{"formula": "bare Ru(0001)", "case": "reaction Ru(EtCp)2 → C14H17Ru* + H* (by C-H scission; Ru(EtCp)2 = bis(ethylcyclopentadienyl)ruthenium) at a full inhibitor layer of 1,3-diisopropylimidazol-2-ylidene (bound by IiPr → C9H15N2* + ½ H2; 1.9 per nm²), less one molecule per cell,, 1.57 nm² cell, gas at 10 Pa", "xc": "transition-state theory on optB88-vdW//r²SCAN+rVV10", "remark": "not checked against measurements; with estimated vibrations", "Arrhenius parameter Ea for the rate constant from the adsorbed state at 250 °C [eV]": 0.08, "decadic logarithm of the rate coefficient in s⁻¹ for reaction out of the adsorbed state at 250 °C": 12.3, "log10(k_rev/s⁻¹) at 250 °C": 7.0, "decadic logarithm of the reaction probability per incident molecule at 250 °C": 0.0}
{"formula": "amorphous SiO2 with 4.1 OH per nm²", "case": "reaction O-H* + Co(iPr-amd)2 → O-Co(iPr-amd)* + HiPr-amd (Co(iPr-amd)2 = bis(N,N'-diisopropylacetamidinato)cobalt), 1.45 nm² cell, gas at 10 Pa", "xc": "transition-state theory on rev-vdW-DF2//r²SCAN+rVV10", "remark": "this method missed its lab check on sticking probabilities; from a constrained structure, not a true saddle; one patch of a glass that a learned potential made; the slab has a lower form; with estimated vibrations", "Arrhenius parameter Ea for the rate constant from the adsorbed state at 250 °C [eV]": 0.60, "decadic logarithm of the rate coefficient in s⁻¹ for reaction out of the adsorbed state at 250 °C": 3.5, "decadic logarithm of the reaction probability per incident molecule at 250 °C": -5.4}
{"formula": "bare copper(111)", "case": "(2,4-dimethylpentadienyl)(ethylcyclopentadienyl)ruthenium adsorbed on a full inhibitor layer of acetic acid (bound by AcOH → C2H3O2* + ½ H2; 6.7 per nm²), less one molecule per cell,, 1.48 nm² cell, gas at 10 Pa", "xc": "transition-state theory on optB88-vdW//r²SCAN+rVV10", "remark": "not checked against measurements; with estimated vibrations", "log10 θeq of the intact molecule at 250 °C, neglecting reactions": -7.2}
{"formula": "bare W(110)", "case": "tris(dimethylamino)silane adsorbed on a full inhibitor layer of butanethiol (bound by BuSH → C4H9S* + ½ H2; 6.1 per nm²), 1.48 nm² cell", "xc": "rev-vdW-DF2//r²SCAN+rVV10", "remark": "not checked against measurements", "adsorption energy of the intact molecule, negative when bound [eV]": -0.40}
{"formula": "bare platinum(111)", "case": "H2O adsorbed on a full inhibitor layer of butylphosphonic acid (bound by BuPO3H2 → PC4H10O3* + ½ H2; 4.8 per nm²), 1.67 nm² cell", "xc": "optB88-vdW//r²SCAN+rVV10", "remark": "r2SCAN+rVV10 missed its lab check on layers' densities and losses", "adsorption energy of the intact molecule, negative when bound [eV]": -0.37}
{"formula": "amorphous HfO₂ surface with an OH density of 6.7 nm⁻²", "case": "reaction O-H* + GeCl4 → O-GeCl3* + HCl, 1.19 nm² cell", "xc": "r²SCAN+rVV10", "remark": "one patch of a glass that a learned potential made", "interatomic distance across the newly formed Ge–O bond in the relaxed product [Å]": 1.73}
{"formula": "clean TiN(100) surface", "case": "reaction RuO4 → RuO3* + O* at a full inhibitor layer of methanesulfonic acid (bound by MeSO3H → CH3SO3* + ½ H2; 5.6 per nm²), less one molecule per cell,, 1.78 nm² cell, gas at 10 Pa", "xc": "transition-state theory on r²SCAN+rVV10", "remark": "not checked against measurements; a higher saddle may lie on the way; no saddle was found; the product can fall back, so it assumes a further step that takes 1 s; the products lie above the transition state; with estimated vibrations", "log10 of the net rate per site in s⁻¹ at 150 °C, ignoring competing reactions": -19.9, "log10 of the net rate per site in s⁻¹ at 250 °C, ignoring competing reactions": -16.1, "log10 of the net rate per site in s⁻¹ at 350 °C, ignoring competing reactions": -13.5}
{"formula": "NH₂/H-terminated Si(100)-(2×1) (one of each per dimer, all NH₂ on the same side of the dimer row)", "case": "reaction N-H* + MoO2Cl2 → N-MoO2Cl* + HCl, 1.18 nm² cell", "xc": "optB88-vdW//r²SCAN+rVV10", "remark": "r2SCAN+rVV10 missed its lab check on barriers", "activation barrier from the adsorbed state [eV]": 0.52, "transition-state energy relative to the separated reactants [eV]": -0.70}
{"formula": "hydrogen-terminated 4H-SiC(0001) surface with one H bonded to each topmost Si", "case": "methoxo(methyl)bis(methylcyclopentadienyl)hafnium adsorbed, 0.98 nm² cell, gas at 10 Pa", "xc": "transition-state theory on ωB97M-V//r²SCAN+rVV10", "remark": "not checked against measurements; on the hexagonally stacked one of this polytype's two terraces", "log10 θeq of the intact molecule at 250 °C, neglecting reactions": -7.4}
{"formula": "amorphous WO₃ with an OH density of 4.1 nm⁻², as a model of native W oxide", "case": "reaction Mo(NMe2)4 → Mo(NMe2)3* + NMe2* (Mo(NMe2)4 = tetrakis(dimethylamido)molybdenum), 1.46 nm² cell", "xc": "rev-vdW-DF2//r²SCAN+rVV10", "remark": "not checked against measurements; one patch of a glass that a learned potential made", "adsorbed-product state energy with respect to the isolated reactants [eV]": -1.85}
{"formula": "amorphous Si3N4 with 4.3 NH2 and 4.3 NH per nm²", "case": "tricarbonyl(trimethylenemethane)ruthenium adsorbed on a full inhibitor layer of octylphosphonic acid (bound by OctPO3H2 + NH2* → PC8H18O3* + NH3; 4.3 per nm²), less one molecule per cell,, 1.16 nm² cell", "xc": "r²SCAN+rVV10", "remark": "not checked against measurements; energies may be too low, as the slab itself rearranged; one patch of a glass that a learned potential made; the reference layer relaxed to a lower form; the slab has a lower form", "adsorption energy of the intact molecule, negative when bound [eV]": -0.70}
{"formula": "amorphous MoO₃ with an OH density of 4.1 nm⁻², as a model of native Mo oxide", "case": "reaction MoCl5 → MoCl4* + Cl* at a full inhibitor layer of butylphosphonic acid (bound by BuPO3H2 + OH* → PC4H10O3* + H2O; 3.4 per nm²), 1.46 nm² cell, gas at 10 Pa", "xc": "transition-state theory on optB88-vdW//r²SCAN+rVV10", "remark": "not checked against measurements; a lower path may exist; a product has no bond to the surface, and might desorb; a structure isn't fully relaxed; a surface atom is drawn up, over an unknown barrier; from a constrained structure, not a true saddle; may be too low, as electrons probably enter the slab's coarsely sampled conduction band; one patch of a glass that a learned potential made; the product can fall back, so it assumes a further step that takes 1 s; with estimated vibrations", "log10 of the net rate per site in s⁻¹ at 250 °C, ignoring competing reactions": 2.3, "log10 of the net rate per site in s⁻¹ at 400 °C, ignoring competing reactions": -1.2, "log10 of the net rate per site in s⁻¹ at 550 °C, ignoring competing reactions": -3.5}
{"formula": "amorphous Al₂O₃ surface with an OH density of 7.2 nm⁻²", "case": "reaction O-H* + MoO2Cl2 → O-MoO2Cl* + HCl at a full inhibitor layer of (dimethylamino)dimethyl(octyl)silane (bound by SiMe2(nOct)(NMe2) + H* → SiC10H23* + C2H7N; 2.7 per nm²), 1.11 nm² cell", "xc": "r²SCAN+rVV10", "remark": "an unconfirmed saddle; one patch of a glass that a learned potential made; the slab has a lower form", "QTAIM charge of the reacting O atom at the transition state [e]": -1.42, "QTAIM charge of the reacting H atom at the transition state [e]": 0.47, "QTAIM charge of the reacting Mo atom at the transition state [e]": 2.59, "QTAIM charge of the reacting Cl atom at the transition state [e]": -0.57}
{"formula": "clean NiAl(110) surface", "case": "reaction HfCp(NMe2)3 → Hf(C5H5)(NMe2)2* + NMe2* (HfCp(NMe2)3 = (cyclopentadienyl)tris(dimethylamido)hafnium), 0.92 nm² cell", "xc": "r²SCAN+rVV10", "remark": "crowded by its periodic images; the saddle may be that of another motion", "QTAIM charge of the reacting Al atom at the transition state [e]": 1.89, "QTAIM charge of the reacting Hf atom at the transition state [e]": 2.16, "QTAIM charge of the reacting N atom at the transition state [e]": -1.38}
{"formula": "clean (111) face of CoSi₂ exposing a Si-Co-Si triple layer", "case": "MoCl5 adsorbed on a full inhibitor layer of butanethiol (bound by BuSH → C4H9S* + H*; 3.6 per nm²), less one molecule per cell,, 1.10 nm² cell", "xc": "transition-state theory on rev-vdW-DF2//r²SCAN+rVV10", "remark": "not checked against measurements; with estimated vibrations", "Arrhenius activation energy of molecular desorption at 400 °C [eV]": 1.88, "log10 of the rate coefficient for molecular desorption in s⁻¹ at 250 °C": 0.7, "log10 of the rate coefficient for molecular desorption in s⁻¹ at 400 °C": 4.7, "log10 of the rate coefficient for molecular desorption in s⁻¹ at 550 °C": 7.3}
{"formula": "bare Mo(110)", "case": "reaction [C8H17O3P]H* + MoO2Cl2 → [C8H17O3P]MoOCl2(OH)* at a full inhibitor layer of octylphosphonic acid (bound by OctPO3H2 → PC8H18O3* + ½ H2; 5.9 per nm²), less one molecule per cell,, 1.54 nm² cell", "xc": "r²SCAN+rVV10", "remark": "an unconfirmed saddle; other bonds change too; the reference layer relaxed to a lower form", "QTAIM charge of the reacting H atom at the transition state [e]": 0.66, "QTAIM charge of the reacting Mo atom at the transition state [e]": 2.11}
{"formula": "wurtzite CoO(0001) with 5.7 bridging OH per nm² (a model of cobalt's native oxide), carrying the product of Ru(tmm)(CO)3 → C7H5O3Ru* + H* (by C-H scission, and then H2O leaves to the gas, taking the surface's OH with it)", "case": "H2 adsorbed, 1.40 nm² cell", "xc": "HSE06-D3(BJ)//r²SCAN+rVV10", "remark": "not checked against measurements; the precursor's own reaction is doubtful", "adsorption energy of the intact molecule, negative when bound [eV]": -0.16}
{"formula": "GaN(0001) with 0.75 ML OH + 0.25 ML H₂O on the surface Ga atoms", "case": "reaction Mo(CO)6 → Mo(CO)5* + CO, 1.05 nm² cell, gas at 10 Pa", "xc": "transition-state theory on ωB97M-V//r²SCAN+rVV10", "remark": "not checked against measurements; the polar slab has an unscreened field; the slab has a lower form", "Arrhenius activation energy for desorption of the gaseous product at 250 °C [eV]": 0.10, "lg(k_des/s⁻¹) for gaseous product desorption, T = 250 °C": 12.9}
{"formula": "AlN(0001) with 0.75 ML NH₂ + 0.25 ML NH₃ on the surface Al atoms", "case": "reaction Mo(PhEt)2 → Mo(PhEt)* + PhEt (Mo(PhEt)2 = bis(ethylbenzene)molybdenum), 1.00 nm² cell, gas at 10 Pa", "xc": "transition-state theory on r²SCAN+rVV10", "remark": "this method missed its lab check on sticking probabilities; a higher saddle may lie on the way; a lower path may exist; an unconfirmed saddle; from a constrained structure, not a true saddle; the polar slab has an unscreened field", "Arrhenius parameter Ea for the rate constant from the adsorbed state at 250 °C [eV]": 2.00, "log10 of the frequency factor for reaction of the adsorbed molecule in s⁻¹ at 250 °C": 14.2, "decadic logarithm of the rate coefficient in s⁻¹ for reaction out of the adsorbed state at 250 °C": -5.0}
{"formula": "bare TaN(100), cubic phase, distorted", "case": "HfCl4 adsorbed on a full inhibitor layer of butylphosphonic acid (bound by BuPO3H2 → PC4H10O3* + ½ H2; 5.2 per nm²), less one molecule per cell,, 1.54 nm² cell", "xc": "optB88-vdW//r²SCAN+rVV10", "remark": "not checked against measurements; its electronic state is in doubt; the adsorbed precursor has a lower state, perhaps behind a barrier; the ideal slab's distortion is peculiar to this cell; the reference layer relaxed to a lower form", "adsorption energy of the intact molecule, negative when bound [eV]": -0.74}
{"formula": "Si0.5Ge0.5(100), with OH on each dimer's Si and H on its Ge, on alternate sides of the row", "case": "reaction Ge-H* + RuO4 → Ge-(RuO4·H)*, 1.22 nm² cell, gas at 10 Pa", "xc": "transition-state theory on HSE06-D3(BJ)//r²SCAN+rVV10", "remark": "r2SCAN+rVV10 missed its lab check on sticking probabilities; a lower, reacted state exists; an electron probably moves on adsorption; its electronic state is in doubt; one random arrangement of the alloy", "Arrhenius parameter Ea for the rate constant from the adsorbed state at 250 °C [eV]": 0.10, "decadic logarithm of the rate coefficient in s⁻¹ for reaction out of the adsorbed state at 250 °C": 11.0}